Computed values

## β-Ga2O3 (C2/m), vacancy of Ga next to interstitial H, charge -1, spin 1/2, on the Ga site with 4 O at a mean 1.84 Å, about Cs symmetry, nucleus: Ga with 6 O at 1.92 to 2.09 Å, 1.98 Å from the atom with the most spin, mean of 2 alike
HSE06 results
quadrupole coupling eQVzz/h of ⁶⁹Ga: 11.5 MHz
field-gradient asymmetry η: 0.16
net spin on the atom (in its Voronoi cell): -0.007 electrons
net s spin on the atom (in its PAW sphere): -0.005 electrons
net p spin on the atom (in its PAW sphere): -0.008 electrons
net d spin on the atom (in its PAW sphere): 0.001 electrons

## amorphous SiO2 with 4.1 OH per nm², MoO2Cl2 adsorbed on a full inhibitor layer of butylphosphonic acid (bound by BuPO3H2 + OH* → PC4H10O3* + H2O; 3.4 per nm²), 1.45 nm² cell
rev-vdW-DF2//r2SCAN+rVV10 results
remark: not checked against measurements; includes a rearrangement of the surface; one patch of a glass that a learned potential made; the slab has a lower form
molecular adsorption energy (negative if bound): -0.66 eV

## reaction Mo(PhMe)2(g) + 7 HCHO(g) → Mo(s) + 7 C2H2(g) + 7 CO(g) + 8 H2(g)
optB88-vdW//rev-vdW-DF2 results
remark: this method missed its lab check, putting depositions too far uphill
electronic reaction energy: 18.54 eV
reaction free energy with each gas at 1 bar (200 °C): 6.72 eV
reaction free energy with each gas at 1 bar (300 °C): 4.68 eV
reaction free energy with each gas at 1 bar (400 °C): 2.62 eV

## CH$_3$C(C)CHC(C)CH$_3$* dissociation into CH$_3$C(C)CH* and CH$_3$CC* on O-precovered Ru(0001) (9.8 O/nm²), 1.02 nm² of surface per periodic cell
rev-vdW-DF2 results
remark: not checked against measurements
reaction energy (each species adsorbed separately): 1.13 eV

## low-density a-InGaZnO$_4$ (ρ = 5.24 g/cm³), O atom (bonded to 2 In and 2 Zn; 3.75 Å from the defect) at an O vacancy (charge +2; the missing O was bonded to 1 In, 1 Ga and 1 Zn; nearest metals In at 2.6 Å, Zn at 2.9 Å and Zn at 3.4 Å)
r2SCAN results
remark: such values missed their lab check; a learned potential made the glass; includes a lasting rearrangement of the glass
quadrupole coupling C_Q of ¹⁷O: 3.25 MHz
field-gradient asymmetry η: 0.55

## isolated system of one neutral nickel atom and one neutral iodine atom, lowest-energy state found, separate α and β spatial orbitals
scalar-relativistic r2SCAN results
net number of unpaired spins (0.8 Å apart): 1
net number of unpaired spins (0.9 Å apart): 1
net number of unpaired spins (1 Å apart): 1
net number of unpaired spins (1.1 Å apart): 1
net number of unpaired spins (1.2 Å apart): 1
net number of unpaired spins (1.3 Å apart): 1

## Co(0001) (clean surface), C atom (in C2H5S; bonded to 3 H and C) of reacted EtSH (split into C2H5S (on Co) and H (on Co)), adsorbed at an areal density of 1.19/nm²
r2SCAN ΔSCF on r2SCAN+rVV10 geometries results
remark: not checked against measurements; other products may be lower; the hole is probably overscreened in this small cell
core-level C 1s binding-energy shift (relative to C bonded to 3 H and C in gaseous EtSH, after adding the adsorbate-free surface's work function): -1.07 eV
final-state (screening) part of the C 1s shift (relative to C bonded to 3 H and C in gaseous EtSH, after adding the adsorbate-free surface's work function): -2.11 eV

## aqueous Si(OSiH$_3$)(NH$_2$)$_2$-NHSiH$_3$ + H$_3$PO$_4$ reaction (Si–N cleavage, silicon oxynitride cluster model), 3 additional explicit H₂O, etchant at 1 mol L⁻¹, alternative pathway (associative) rather than the lowest found
ωB97M-V/SMD//B3LYP-D4 results
remark: this method missed its lab check; rough, as a constrained structure stands in for a saddle; ωB97M-V's Si-N barriers are far below those from measured etch rates
Gibbs energy barrier at 25 °C (largest rise from the reactants or any minimum reached first): 70.6 kJ/mol

## Si(001)-supported HfO$_2$/SiO$_2$ containing Al dopants, O atom (bonded to 2 Si at 1.60 to 1.66 Å with an angle of 165°; 1.3 Å into the amorphous SiO2 from the Si/SiO2 interface at the channel's lower face) in a stack
HSE06 results
remark: one small model of the interface
intrinsic-atomic-orbital (IAO) charge of O (ground state): -0.89 e

## HfO$_2$ in space group Pca2₁ (No. 29), stress-free, uniform polarization reversal with the polar and spacer layers swapping roles
PBEsol results
remark: the same calculation in r2SCAN+rVV10 missed its lab check; another path to the same state is lower; real films switch at far lower fields
intrinsic coercive field from the path's steepest slope (forward): 16.7 MV/cm
intrinsic coercive field from the path's steepest slope (backward): 16.7 MV/cm

## gas-phase dissociative electron attachment e⁻ + Ni(NMe2) → Ni⁻ + NMe2
ωB97M-V//ωB97X-D3(BJ) results
remark: not checked against measurements; the double hybrid and the other functionals disagree
thermochemical threshold energy at 0 K: 1.18 eV

## ordered Hf$_{0.5}$Zr$_{0.5}$O$_2$ (Pc), V$_{O}$-Al$_{Hf}$ associate, polar orthorhombic phase, Hf and Zr in alternate (001) planes, charge 0, spin 1/2, on the O site with 2 Hf and 2 Zr at a mean 2.19 Å, about C1 symmetry, nucleus: O with 1 Al at 2.01 Å, 2 Zr at 2.19 to 2.46 Å and 1 Hf at 2.21 Å, 2.21 Å from the atom with the most spin
HSE06 results
principal ¹⁷O hyperfine value (smallest in size): -5.91 MHz
principal ¹⁷O hyperfine value (middle in size): -6.05 MHz
principal ¹⁷O hyperfine value (largest in size): -12.4 MHz
core-polarization part of the isotropic ¹⁷O hyperfine coupling: 1.31 MHz